First-principles data

ZrHfC (Imma) / r2SCAN / ρ_calc 9.20 g cm⁻³ / formation energy with respect to competing phases 11 meV atom⁻¹ / cohesive energy Ec 7.31 eV per atom / DOS at the Fermi level 0.31 per eV per atom
Ir2GdSi2 (P4/nmm) / r2SCAN / ρ_calc 11.87 g cm⁻³ / formation energy with respect to competing phases 33 meV atom⁻¹ / cohesive energy Ec 6.64 eV per atom / DOS at the Fermi level 0.41 per eV per atom
w-aluminum nitride / r2SCAN / ρ_calc 3.27 g cm⁻³ / formation energy with respect to competing phases -1623 meV atom⁻¹ / cohesive energy Ec 5.82 eV per atom [experimental value: density = 3.3 g/cm³ (wurtzite, 298 K), cohesive energy = 267.8 kcal/mol]
BiCuOTe (P4/nmm) / PBEsol / ρ_calc 9.09 g cm⁻³ / formation energy with respect to competing phases 27 meV atom⁻¹ / DOS at the Fermi level 0.07 per eV per atom
monoclinic zinc tungstate / r2SCAN / ρ_calc 7.91 g cm⁻³ / formation energy with respect to competing phases -54 meV atom⁻¹ / cohesive energy Ec 5.61 eV per atom [experimental value: density = 7.872 g/cm³ (wolframite, 298 K, X-ray diffraction)]
GaCoTc (I4mm) / r2SCAN / ρ_calc 9.87 g cm⁻³ / formation energy with respect to competing phases 132 meV atom⁻¹ / cohesive energy Ec 4.66 eV per atom / DOS at the Fermi level 0.54 per eV per atom
Zn5Se4S (R3m) / r2SCAN / ρ_calc 5.07 g cm⁻³ / formation energy with respect to competing phases 8 meV atom⁻¹ / cohesive energy Ec 2.91 eV per atom
lanthanum copper oxyselenide (P4/nmm) / r2SCAN / ρ_calc 6.81 g cm⁻³ / formation energy with respect to competing phases -41 meV atom⁻¹ / cohesive energy Ec 5.52 eV per atom
Ti8N5 (P-4m2) / r2SCAN / ρ_calc 5.02 g cm⁻³ / formation energy with respect to competing phases 44 meV atom⁻¹ / cohesive energy Ec 6.31 eV per atom / DOS at the Fermi level 0.49 per eV per atom
Al5Ni2Y (Immm) / r2SCAN / ρ_calc 4.39 g cm⁻³ / formation energy with respect to competing phases 10 meV atom⁻¹ / cohesive energy Ec 4.53 eV per atom / DOS at the Fermi level 0.28 per eV per atom
SnTa8 (R-3) / r2SCAN / ρ_calc 15.70 g cm⁻³ / formation energy with respect to competing phases 64 meV atom⁻¹ / cohesive energy Ec 7.45 eV per atom / DOS at the Fermi level 1.24 per eV per atom
Y2BaSi2O7F2 (P-1) / r2SCAN / ρ_calc 4.63 g cm⁻³ / formation energy with respect to competing phases -6 meV atom⁻¹ / cohesive energy Ec 6.59 eV per atom
iron mononitride (F-43m) / r2SCAN / ρ_calc 5.30 g cm⁻³ / formation energy with respect to competing phases -106 meV atom⁻¹ / cohesive energy Ec 4.88 eV per atom
Ag2SiO3 (P212121) / r2SCAN / ρ_calc 6.01 g cm⁻³ / formation energy with respect to competing phases 13 meV atom⁻¹ / cohesive energy Ec 4.71 eV per atom [experimental value: density = 6070 kg/m³, or 6.07 g/cm³ (orthorhombic)]
CrNi2S4 (Imma) / r2SCAN+rVV10 / ρ_calc 4.50 g cm⁻³ / formation energy with respect to competing phases 20 meV atom⁻¹ / cohesive energy Ec 4.38 eV per atom / DOS at the Fermi level 0.36 per eV per atom
WSc2O6 (P321) / r2SCAN / ρ_calc 5.84 g cm⁻³ / formation energy with respect to competing phases -9 meV atom⁻¹ / cohesive energy Ec 6.88 eV per atom
Fe3Ge (Pm-3m) / r2SCAN / ρ_calc 8.11 g cm⁻³ / formation energy with respect to competing phases -17 meV atom⁻¹ / cohesive energy Ec 4.54 eV per atom / DOS at the Fermi level 0.35 per eV per atom
Ti6SiC4 (Cmcm) / r2SCAN / ρ_calc 4.65 g cm⁻³ / formation energy with respect to competing phases 3 meV atom⁻¹ / cohesive energy Ec 6.69 eV per atom / DOS at the Fermi level 0.30 per eV per atom
tetragonal BaO2 (I4/mmm) / r2SCAN / ρ_calc 5.65 g cm⁻³ / formation energy with respect to competing phases -208 meV atom⁻¹ / cohesive energy Ec 4.66 eV per atom [experimental value: density = 5.43 g/cm³ (tetragonal)]
Al2Zn3S6 (C2) / r2SCAN / ρ_calc 3.28 g cm⁻³ / formation energy with respect to competing phases 19 meV atom⁻¹ / cohesive energy Ec 3.76 eV per atom
AlZn2CuSe4 (I-42m) / r2SCAN+rVV10 / ρ_calc 5.09 g cm⁻³ / formation energy with respect to competing phases 0 meV atom⁻¹ / cohesive energy Ec 3.54 eV per atom
Al2Pt2Sr (I4/mmm) / r2SCAN / ρ_calc 8.91 g cm⁻³ / formation energy with respect to competing phases -32 meV atom⁻¹ / cohesive energy Ec 5.14 eV per atom / DOS at the Fermi level 0.41 per eV per atom
CuAl2-type dimolybdenum boride / r2SCAN / ρ_calc 9.24 g cm⁻³ / formation energy with respect to competing phases 24 meV atom⁻¹ / cohesive energy Ec 6.14 eV per atom / DOS at the Fermi level 0.66 per eV per atom [experimental value: density = 9.26 g/cm³ (tetragonal)]
La2NiGaSi2 (Imm2) / r2SCAN / ρ_calc 5.94 g cm⁻³ / formation energy with respect to competing phases 43 meV atom⁻¹ / cohesive energy Ec 4.91 eV per atom / DOS at the Fermi level 0.49 per eV per atom